Q: What does DFT-r2SCAN give for Mo9Ge in C2/m?
A: The density ρ is 10.05 g/cm^3, the decomposition energy (negative if stable) is 83 meV per atom, the crystal binding energy relative to isolated atoms is 5.43 eV/atom and the total density of states (TDOS) at E_F is 0.63 per eV per atom.

Task: estimate the r2SCAN+U result for Fe6In7AlO21 in P63/m.
Answer: total magnetic moment per atom 0.00 Bohr magnetons per atom

Task: estimate the r2SCAN+U+rVV10 result for CoSbF6 in P-1.
Answer: density ρ 4.61 g/cm^3 and decomposition energy (negative if stable) 32 meV per atom

Q: What does DFT-r2SCAN give for Y4B in Cmcm?
A: The formation energy per atom is -0.11 eV/atom.